At the DFT-r2SCAN level, the (110) surface plane of half-Heusler MgCuBi shows an E_vac − E_F of 3.96 eV.

According to DFT-r2SCAN, the (210) surface of Th3GeSi [Cmmm] has an E_vac − E_F of 3.27 eV.

At the DFT-r2SCAN level, the (11-3) surface plane of CaPd3Si2 [C2/m, no. 12] shows an E_vac − E_F of 4.20 eV.

According to DFT-r2SCAN, the (1-10) surface plane of Mn2Al13 [P-1, no. 2] has an E_vac − E_F of 4.26 eV.

At the DFT-r2SCAN level, the (11-20) surface plane of Sc3CuGa2 [P-3m1, no. 164] shows an E_vac − E_F of 3.98 eV.

At the DFT-r2SCAN level, the (001) surface plane of BaPd3P2 [C2/m, no. 12] shows an E_vac − E_F of 1.67 eV.

At the DFT-r2SCAN level, the (021) surface plane of Nb3GaSi [Cmmm, no. 65] shows an E_vac − E_F of 4.20 eV.

According to r2SCAN+rVV10, the (110) surface of ZrAsS [P4/nmm] has an E_vac − E_F of 4.00 eV.

At the DFT-r2SCAN level, the (102) surface plane of Co5SiB2 [I4/mcm, no. 140] shows an E_vac − E_F of 4.86 eV.

At the DFT-r2SCAN level, the (310) surface of Hf4NiGa [P4/mcc] shows an E_vac − E_F of 3.87 eV.

At the DFT-r2SCAN level, the (010) surface plane of IrGe [Pnma, no. 62] shows an E_vac − E_F of 4.82 eV.

At the DFT-r2SCAN level, the (001) surface of HfVTc [Imma] shows an E_vac − E_F of 3.80 eV.